First-principles data

When Ag4Br2I3Cl3 [Cm] is calculated with TPSS (remark: doubtful: it includes the strain energy of another functional's geometry), the energy of mixing ΔE_mix (reference states: Ag2BrCl3 and Ag2BrI3, both in space group Pm) is -6.749 meV atom⁻¹.